When a two-dimensional structure of ScLuS2Br2 (No. 25) (1-layer) is calculated with DFT (r2SCAN), the harmonic average of the effective mass of holes over crystal directions is 0.472 m_0.

When ScSbO4 (P21/c) is calculated with SCAN+rVV10, the calculated minimum direct energy gap is 2.919 eV.

When Sr2LuBiO6 (strontium lutetium bismuth oxide) (No. 14) is calculated with DFT (r2SCAN), the E_f is -2.68 eV/atom.

We ran WC on the (100) surface of SbAlTe3 (P-1) (8.1 Å film) and found that its CBM depth below vacuum is 4.12 eV.

When PtNiF2 (R-3m) is calculated with PET-OMat-S (machine-learned potential), the elastic stiffness coefficient c44 is 2.19 GPa and the Poisson's ratio (Voigt–Reuss–Hill average) is 0.284.

When TiMo3Te8 (P-6m2) is calculated with r2SCAN+rVV10, the lattice constant a is 3.589 Å and the unit-cell parameter c is 28.18 Å.

We ran DFT (PBEsol) on IrZr6TeSe (No. 190) and found that its near-Fermi-level density of states (DOS, window half-width ≈ 0.4 eV) is 0.697 states/eV per atom and its mixing energy relative to Zr6IrTe2 and Zr6IrSe2 in the P-62m structure is 13.68 meV/atom.

We ran DFT (r2SCAN) on AuAg7Ge2Sb (No. 8) and found that its bulk modulus B_0 is 92 GPa.

When YLaNa2Te3S (No. 6) is calculated with hybrid DFT (HSE06), the calculated bandgap is 1.89 eV.

We ran rMS-RPBEl on a (101) surface slab of Ca-La-Au compound Ca2LaAu2 (~8 Å thick, indexed on the ordered crystal's axes, outermost Ca replaced by Mg) and found that its calculated bandgap is 0.00 eV.

When ordered In0.8Al0.2Sb(100) (No. 119) (6.9 Å thick) is calculated with DFT (PBEsol), the CBM depth below vacuum is 4.59 eV.

When a hafnium-on-yttrium substitution (HfY) in Mg-La-Y compound Mg4LaY (No. 216) (on 1 of 8 sublattice sites) is calculated with PET-OMat-S (machine-learned potential), the substitutional energy is 1.31 eV.

We ran DD-RSH-CAM on a neutral lithium vacancy (VLi) (site 1 of 6) in Li3TaO4 (trilithium tantalate) (No. 13) (simulation box of 48 atoms) and found that its calculated E_LUMO − E_HOMO is 4.066 eV, its total spin magnetic moment of the cell is 1 μ_B and its maximum atom-resolved spin moment is 0.803 μ_B.

When an aluminum-on-indium substitution (AlIn) in Mg-Rh-In compound Mg2Rh3In (No. 123) (on 1 of 4 sublattice sites) is calculated with DFT (PBEsol), the near-Fermi-level density of states (DOS, window half-width ≈ 0.4 eV) is 0.489 states/eV per atom.

We ran rMS-RPBEl on the (10-10) surface of Ag5Se (P-62m) (13.1 Å film) (remark: doubtful: it includes the strain energy of another functional's geometry) and found that its specific surface energy is 0.48 J/m².

We ran DFT (LDA) on a neutral tellurium vacancy (VTe) in a sheet of AlGeTe3 (simulation box of 40 atoms) and found that its ionisation energy is 5.56 eV.

When SrHOI(11-20) (No. 186) (10.5 Å thick) is calculated with r2SCAN+D4, the calculated bandgap is 4.38 eV.

We ran MACE-MPA-0 (machine-learned potential) on a selenium-on-niobium substitution (SeNb) in M-yttrium orthoniobate (on 1 of 4 sublattice sites) and found that its substitutional energy is 7.45 eV.

When the (001) surface of Tl2CO3 (thallous carbonate) (No. 12) (6.4 Å thick) is calculated with DFT (LDA), the calculated bandgap is 2.86 eV.

We ran MACE-MPA-0 (machine-learned potential) on InB3N4 (P3m1) (remark: doubtful: it relaxed to a cell whose proportions differ from the given one's by over 8%) and found that its cell volume per atom is 8.1 Å^3/atom.

When ordered YIn0.25Ga0.75Al2 (No. 139) is calculated with MACE-MPA-0 (machine-learned potential), the cell volume per atom is 19.9 Å^3/atom.

We ran hybrid DFT (HSE06) on Ti2Si (titanium silicide) (No. 140) and found that its near-Fermi-level density of states (DOS, window half-width ≈ 0.2 eV) is 0.329 states/eV per atom.

We ran DFT (r2SCAN) on the (001) surface of RuAs3 (ruthenium arsenide) (No. 2) (19.3 Å thick) and found that its specific surface energy is 1.27 J/m².

When BaSc2S3 (barium scandium sulfide) (No. 164) is calculated with SevenNet-0 (machine-learned potential) (remark: without LO-TO splitting), the highest optical phonon frequency at Γ is 271 cm-1.

When a tin-on-gallium substitution (SnGa) (site 4 of 8) in ordered GaTe0.375Se0.375S0.25 (No. 8) (on 1 of 16 sublattice sites) is calculated with DFT (LDA) (remark: doubtful: it includes the strain energy of another functional's geometry), the substitutional energy is 1.25 eV.

When a neutral chromium vacancy (VCr) in MgCrGaS4 (magnesium chromium gallium sulfide) (No. 74) (28 atoms per supercell, pure elements as reference) is calculated with MACE-MPA-0 (machine-learned potential), the E_f is 4.29 eV.

We ran DFT (r2SCAN) on a neutral bismuth vacancy (VBi) (site 1 of 2) in Ca8Bi5S (calcium bismuth sulfide) (No. 82) (simulation box of 28 atoms) and found that its average nearest-neighbor outward relaxation at the defect site is 0.097 Å and its max. displacement of host atoms is 0.356 Å.

We ran hybrid DFT (HSE06) on the (001) surface of Y-Ir-Sn compound YIrSn (No. 62) (11.9 Å thick) (remark: doubtful: it includes the strain energy of another functional's geometry) and found that its specific surface energy is 1.50 J/m².

We ran DFT (r2SCAN) on the (100) surface of Mg2CdZnSe4 (I-42m) (14.8 Å film) and found that its specific surface energy is 1.14 J/m².

When the (010) surface of CsK2Br3 (Immm) (6.9 Å film) is calculated with TASK, the ionisation energy is 6.09 eV.

We ran DFT (PBEsol) on a (10-10) surface slab of Sr-Pd-Sn-Bi compound Sr3PdSn3Bi2 (~14 Å thick, indexed on the ordered crystal's axes) and found that its lattice constant a is 4.579 Å, its lattice parameter b is 8.123 Å, its avg. NN distance r_NN is 3.021 Å and its thickness d from the bottommost to the topmost atom is 12.43 Å.

We ran HSE12s+SOC on a (101) surface slab of ordered Ta2Ge0.5Si0.5 (around 8 angstroms thick, outermost germanium swapped out for lead) and found that its WF is 4.11 eV.